Simulation summary

a (110) superlattice of perovskite SrTiO3 and LaScO3 (1 and 1 cation planes in turn, stress-free) was studied in HSE06 on r2SCAN+rVV10 geometries (remark: not checked against measurements), where its energy relative to 0.5 perovskite SrTiO3 + 0.5 perovskite LaScO3 equals 33.8 meV per formula unit.
Within r2SCAN+rVV10, perovskite-phase SrTiO3 with La occupying 4 of the Sr sites and Sc occupying 4 of the Ti sites in 8 formula units (one quasi-random structure, cell and atomic positions fully optimized) (remark: not checked against measurements) is found to have an energy relative to 0.5 perovskite SrTiO3 + 0.5 perovskite LaScO3 of 67.5 meV per formula unit.